4-atom rhenium cluster supported on the bare (101̄0) surface of wurtzite ZnO, lowest form found, unreacted with the surface by HSE06+D3(BJ)//r²SCAN+rVV10 (remark: the same calculation in r2SCAN+rVV10 missed its lab check; rests on an intact structure that is metastable against reacting with the surface; the program warned about an electronic state) → energy gain per atom on clustering of isolated adatoms (positive if clustering is favourable) 2.26 eV, cohesive energy per atom of the adsorbed cluster, including its bonding to the surface, vs. free atoms (positive = bound) 4.23 eV, binding energy relative to separate adsorbed clusters of 2 and 2 atoms (positive if bound) 3.01 eV
6-layer WS₂ with AbA BcB CaC AbA BcB AbA stacking, sites lettered from the bottom, anions in capitals by rev-vdW-DF2 (remark: not checked against measurements; this method probably binds layers somewhat too strongly) → binding energy per interface between layers 22.58 meV/Å^2
SiO₂/Si₀.₇₅Ge₀.₂₅(110) strained to Si, Si dangling bond (backed by three Si, a centre of the Pb family) with added OH near the interface, 1.0 Å into the Si0.75Ge0.25 from interface 1 by HSE (remark: one site in one model; shallow levels aren't counted; a lower structure may be missing; its depth differs with its charge) → stable charge state q for E_F anywhere in the Si₀.₇₅Ge₀.₂₅ band gap 0.00 e
oxygen interstitial close to the amorphous HfO₂/amorphous InGaZnO₄ interface, 0.0 Å into the amorphous HfO2 from interface 1, bonded to 2 O at charge +2, bonded to 1 Ga + 1 Hf + 1 Zn at charge -2, Fermi level at the VBM of amorphous InGaZnO4, against O2 molecules by HISS (remark: one site in one model; includes a wider rearrangement of the stack; the defect moves or rebonds away from this site; not converged with the cell's size; its depth differs with its charge; not checked against measurements) → E_f (q = -2) 4.30 eV
amorphous La2Si2O7, reaction Si-O + CH3OH → Si-OCH3 + H-O of one molecule with one Si-O bond, at one 1.64 Å bond picked as typical, with the attacked Si bonded to 4 O, and the leaving O to 1 Si and 2 La at angles of 95° and 118° to the bond by r²SCAN+rVV10 (remark: this method missed its lab check on reaction energies; a learned potential made the glass; other bonds change too; the search is unsure in glasses with a metal; the molecule splits at another bond first) → ΔG_r (T = 25 °C, p_i = 1 bar for every gas) 2.47 eV, ΔG_r (T = 400 °C, p_i = 1 bar for every gas) 3.26 eV, ΔG_r (T = 900 °C, p_i = 1 bar for every gas) 4.26 eV
Cu(P(CH3)3)(acac) adsorbed on Al/Cu-terminated θ-CuAl2(101), acac: acetylacetonate by rev-vdW-DF2 (remark: this method missed its lab check; some starts fell apart, so it may be short-lived) → adsorption energy E_ads (negative = bound) -2.69 eV, formation energy referenced to solid Cu and gas-phase CH₄, H₂O, PH₃ and H₂ 4.33 eV
*Al(C₂H₅)₂ → *Al(C₂H₅) + *C₂H₅ on the Al-terminated (100) facet of NiAl by rev-vdW-DF2 → d_TS(Al-C), breaking bond 2.99 angstrom, imaginary frequency of the transition state (magnitude, rigid slab) 36 cm^-1, change in forward activation energy on including zero-point energy 0.00 eV
amorphous In-Ga-Zn oxide (In:Ga:Zn = 2:2:1), hydroxyl's O at interstitial H (charge +1) by r²SCAN with half a core hole (remark: such values missed their lab check; a learned potential made the glass; some sites include a lasting rearrangement of the glass) → mean O K-edge XAS centroid shift for the 3 sites bonded to 2 In and 1 Ga, relative to the same atom in the defect-free structure 1.21 eV, mean O K-edge XAS centroid shift for the 4 sites bonded to 2 In and 1 Zn, relative to the same atom in the defect-free structure 1.44 eV, site-matched ΔE_c of the O K edge relative to the pristine host, averaged over 4 sites bonded to 3 In 1.50 eV, mean O K-edge XAS centroid shift for the 5 sites bonded to 1 In and 1 Ga, relative to the same atom in the defect-free structure 1.43 eV, average defect-induced shift in the spectral centroid of the O K edge, same atom with and without the defect, for the 4 absorbing sites bonded to 1 In, 1 Ga and 1 Zn 1.20 eV, mean O K-edge XAS centroid shift for the 3 sites bonded to 1 In and 1 Zn, relative to the same atom in the defect-free structure 1.33 eV
cubic In₂O₃, nitrogen–vacancy defect pair (N_O–V_In), charge 0, spin 1, on the In site with 6 O at a mean 2.19 Å, about C1 symmetry, nucleus: O with 1 N at 1.24 Å, 1.24 Å from the atom with the most spin by HSE → isotropic part of the ¹⁷O hyperfine tensor -29.0 MHz, electron–nuclear dipolar coupling constant T for ¹⁷O (A∥ = A_iso + 2T) 26.3 MHz, ¹⁷O quadrupolar coupling constant C_Q -7.46 MHz, quadrupole asymmetry parameter 0.36, site spin magnetisation (Voronoi-cell integration) 0.584 electrons, site-projected net spin of s character (PAW sphere) 0.010 electrons
Si₂H₆(ads) → SiH₃SiH₂(ads) + H(ads) on Mo₃Si(110) (Si termination, F precoverage 17.7 nm⁻²), 1.35 nm² cell by rev-vdW-DF2 (remark: not checked against measurements; the surface itself rearranges; it may split as it lands; the layer rearranges into a higher form than its reference, and a lower one may exist; an adsorbed state may be short-lived) → energy change of the surface reaction, each species adsorbed on its own 1.71 eV
V_N near the h-BN/1L-WSe₂ interface, 1.9 Å into the h-BN from interface 1, at a site bonded to 3 B by r²SCAN+rVV10 (remark: one site in one model; shallow levels aren't counted; includes a wider rearrangement of the stack) → stable net charge for a Fermi energy anywhere between the band edges of the WSe₂ monolayer 1 e
gas-phase reaction CH3CH2NCH2 → CH2NCH2 + CH3 by RPBE//PBE0-D3(BJ) (remark: not checked against measurements) → enthalpy of reaction at 298 K 281.3 kJ mol⁻¹